Formula; Case; Functional; Remark; Result
adsorbed WCl5 on amorphous SiO2 at an OH coverage of 4.1 groups per nm²; undissociated, 0.69 molecules/nm²; rev-vdW-DF2//r2SCAN+rVV10; "the same calculation in r2SCAN+rVV10 missed its lab check; one small patch, and a learned potential made the glass; the surface is metastable, as it has a lower form"; binding energy to the surface (negative if bound) -0.94 eV
HN(CH3)2 adsorbed on Mo(321); -; r2SCAN+rVV10//rev-vdW-DF2; the same calculation in rev-vdW-DF2 missed its lab check; "ΔE_ads (negative for stable adsorption) -1.57 eV; ΔEf (vs. CH4(g), NH3(g), H2(g)) 0.54 eV"
Hf(OtBu)4 adsorbed on amorphous HfO2 with 6.7 OH per nm²; undissociated, 0.42 molecules/nm²; HSE06-D3//r2SCAN+rVV10; "not checked against measurements; one small patch, and a learned potential made the glass"; binding energy to the surface (negative if bound) -2.50 eV
HF adsorbed on silicon (100)-(2×1) terminated with one F per dimer atom; undissociated, 0.85 molecules/nm²; RPBE-D3//r2SCAN+rVV10; not checked against measurements; binding energy to the surface (negative if bound) -0.25 eV
tetramethylethylenediamine adsorbed on hydroxylated α-Al2O3(0001), with 15.3 bridging OH per nm²; undissociated, 0.73 molecules/nm²; RPBE-D3//r2SCAN+rVV10; not checked against measurements; binding energy to the surface (negative if bound) -1.15 eV
C2H6 on Ru(0001)-(1×1)-H with H in fcc hollow sites; undissociated, 0.99 molecules/nm²; vdW-DF2; not checked against measurements; binding energy to the surface (negative if bound) -0.20 eV
RuO4 on Si0.5Ge0.5(100)-(2×1):Cl, one Cl on every dimer atom; undissociated, 0.82 molecules/nm²; rev-vdW-DF2//r2SCAN+rVV10; "not checked against measurements; one random arrangement of the alloy; at best metastable, as a reacted form is lower in r2SCAN+rVV10; a bond of the surface opens"; binding energy to the surface (negative if bound) -1.64 eV
adsorption structure of HfCl4 on bare, non-hydroxylated β-Si3N4(10-10); undissociated, 0.76 molecules/nm²; ωB97M-V//r2SCAN+rVV10; "not checked against measurements; partly dissociated, with a bond stretched by over 18%; at best metastable, as a reacted form is lower in r2SCAN+rVV10"; binding energy to the surface (negative if bound) -2.08 eV